{"compound": "Zr2IrCu", "space_group": "Pmc21", "method": "r2SCAN", "N(EF) [per eV per atom]": 0.67}